Computed values

| Formula | Symmetry | System | Method | Remark | Result |
|---|---|---|---|---|---|
| monoclinic HfO2 | P21/c | La on Hf's site next to Lu on Hf's site, charge -1, spin 1/2, about C1 symmetry, nucleus: Lu with 7 O at 2.13 to 2.47 Å, part of the defect, 2.14 Å from the atom with the most spin | HSE06 | this charge is never the stable one; the isotropic part lacks core polarization | principal hyperfine value of Lu-175, smallest in magnitude -50.0 MHz; principal ¹⁷⁵Lu hyperfine value (middle in size) -58.7 MHz; principal ¹⁷⁵Lu hyperfine value (largest in size) -61.2 MHz |
| CH3OH(ads) → CH3(ads) + OH(ads) on Cl-covered Mo(110), initial Cl coverage 5.3 atoms nm⁻² | - | 1.12 nm² of surface per periodic cell | r²SCAN+rVV10//rev-vdW-DF2 | the same calculation in rev-vdW-DF2 missed its lab check on clean surfaces' barriers; a structure isn't fully relaxed; a lower path, on which other bonds change too, may exist | activation barrier relative to the adsorbed reactant 1.23 eV; energy of the activated complex relative to the reactant in the gas phase 0.44 eV; transition-state energy relative to that on the clean surface, both referenced to the gas phase 0.26 eV |
| reaction Rh(C2H4)2(acac)* → Rh(C2H4)2* + acac* on Rh(211) precovered with 4.5 Si per nm² | - | 1.78 nm² cell, acac: acetylacetonate | rev-vdW-DF2 | this method missed its lab check on clean surfaces' barriers | activation barrier relative to the adsorbed reactant 0.51 eV; energy of the activated complex relative to the reactant in the gas phase -2.42 eV |
| CH3CHCHC(CH3)O adsorbed on the Al/Ru termination of RuAl(110) | - | - | detailed balance with unit sticking on rev-vdW-DF2 | this method missed its lab check on binding energies | log10 k_des(200 °C) in s⁻¹ -6.4; log10 k_des(300 °C) in s⁻¹ -1.9; log10 k_des(400 °C) in s⁻¹ 1.2 |
| trimolybdenum silicide | Pm-3n | aluminum dopant on a molybdenum site, rich limits from the elemental reference phases or the onset of spontaneous vacancy formation, neglecting secondary compound phases | r2SCAN | not checked against measurements | solution energy of Al under Mo-rich conditions, relative to bulk Al 0.91 eV; solution energy of Al under Si-rich conditions, relative to bulk Al 0.47 eV |
| one strontium atom on an unsupported 1T-phase ZrS2 monolayer with one sulfur vacancy on the upper side | - | at the site where it settles coming from above | r²SCAN+rVV10 | the spin state depends on the k-mesh | m_Hirshfeld(Sr) 0.01 μB; total magnetization 2 μB |
| rutile titania | - | iridium dopant on a titanium site, +3 charge state, total spin 1, close to D2h | PBEsol on HSE06 geometries | the ground state is unsure | net unpaired spin on all iridium atoms combined 0.89 electrons; net unpaired spin on all oxygen atoms combined 1.03 electrons; net unpaired spin on all titanium atoms combined 0.08 electrons |
| AlCl3* + CuCl* → AlCl4* + Cu* over the Al/Cu-terminated (101) face of theta-CuAl2 | - | - | harmonic transition-state theory on optB88-vdW//rev-vdW-DF2 | the same calculation in rev-vdW-DF2 missed its lab check on barriers | log10 of the site-normalized forward rate constant in s⁻¹ at unit coverages, 200 °C 6.9; log10 of the site-normalized forward rate constant in s⁻¹ at unit coverages, 300 °C 7.8; log10 of the site-normalized forward rate constant in s⁻¹ at unit coverages, 400 °C 8.4; common logarithm of the rate constant of the back reaction in s⁻¹ per site, at 300 °C and unit coverages 10.9 |
| second reaction intermediate of aqueous-phase cleavage of Si(GeH3)(SiH3)(OH)-GeH3, a SiGe cluster model, at the Si-Ge bond by the F⁻ anion | - | 3 further explicit waters, etchant at 1 mol/L, associative path; at this point: with the bond broken and a new group on the center | B3LYP-D4/C-PCM | - | silicon–germanium separation along the bond to the leaving group 3.261 angstrom; new Si–F bond length 1.671 angstrom; angle of the new bond relative to the bond to the leaving group 177 ° |
| tetragonal germanium oxide | - | cobalt interstitial, in the most stable geometry along its diffusion pathway | HSE06 | a rival form or path lies close; not checked against measurements | lowest of the three principal elastic dipole components, charge +3, Fermi level pinned to the VBM (positive = lattice dilation) 9.5 eV; intermediate principal value of the elastic dipole tensor (positive = expansive) for charge state +3, Fermi level at the VBM 16.4 eV; maximum eigenvalue of the elastic dipole tensor P_ij for q = +3 and E_F = E_VBM (positive = expansive) 35.2 eV |
| amorphous SiO2 with an amorphous HfO2 overlayer | - | O atom (bonded to 1 Si at 1.59 Å and 1 Hf at 2.02 Å with an angle of 160°; 5.0 Å from the defect's centre; 0.2 Å into the amorphous SiO2 from the interface) at interstitial O (charge -2; 1.4 Å into the amorphous SiO2 from the interface) in a stack | r²SCAN ΔSCF on HSE06 geometries | atoms' shifts narrowly missed their lab check; one small model of the interface; includes a wider rearrangement of the stack; a lower structure may be missing; includes this model's interface dipole | O 1s binding energy shift relative to the average inside the defect-free amorphous HfO2 -0.01 eV |
| aluminium nitride | - | beryllium dopant on an aluminum site paired with a germanium dopant on an aluminum site, energetically preferred configuration in each charge state | HSE06 | not checked against measurements | ΔV_rel (q = +1, E_F = E_V) -1.4 Å³; ΔV_rel (q = +1, E_F = E_C) 5.6 Å³; rate of change of the formation energy with equibiaxial tensile strain in (001), charge +1, Fermi level at the top of the valence band 170 meV/%; dE_f/dε for uniaxial stress ∥ [100] (ε > 0 in tension, q = +1, E_F = E_VBM, min. over orientations) 58 meV/%; strain coefficient of the formation energy (tension positive) for uniaxial loading along [100] with free lateral relaxation, most positive over orientations, charge +1, Fermi level at E_V 64 meV/% |
| alpha-cristobalite SiO2 (101) surface carrying 4.9 × 10¹⁴ NH2/cm² | - | band of the rock of CH3 bonded to C (mixed with the rock of CH2 bonded to C and N; the 3rd highest in wavenumber of 3 such; 2 modes per cell) at the reacting site after the step N-H* + Hf(NEtMe)4 → N-Hf(NEtMe)3* + HNEtMe, cell covering 1.6 square nanometres | PBEsol | not checked against measurements; one of several forms of this termination; the product may have lower forms | infrared intensity per cell for polarization perpendicular to the surface 3.1 km/mol |
| β-Si3N4(0001) terminated with 6.0 NH2/nm² and 6.0 NH/nm² | - | etch step (*N)2(*NH)Si(NH2) + HF(g) + H2O(g) → (*N)2SiF(NH2)···*NH2 + H2O(g) (HF adding across the Si-N back bond (to *NH), with H2O as the proton's relay), simulation cell with a 1.50 nm² cross-section parallel to the surface | ωB97M-V//r²SCAN+rVV10 with a CCSD(T) cluster correction | not checked against measurements | E_ads of both molecules together before reaction (negative if bound) -1.28 eV; E_rxn, isolated reactants to isolated products 0.77 eV; ΔE from separated reactants to adsorbed products, prior to desorption 0.11 eV |
| Cu-for-Ni substitution at the (111) twin interface in MnP-type NiSi | - | 1 solute atom per 1.14 nm² | PBEsol | not checked against measurements; the cut leaves faces that lie above the crystal's plain ones | Rice-Wang strengthening energy per solute atom (positive = strengthening, negative = embrittling), solute left at its as-cleaved site -0.12 eV |
| rhodium aluminide | Pm-3m | vacancy-assisted molybdenum migration, Al sublattice, paired with V_Al, rich limits at the elemental references or the onset of spontaneous vacancy formation, other compounds not considered | r2SCAN | this method missed its lab check; diffusion in real samples may be far faster | E_a for diffusion, equilibrium c_v, Rh-rich 3.07 eV; E_a for diffusion, equilibrium c_v, Al-rich 4.85 eV |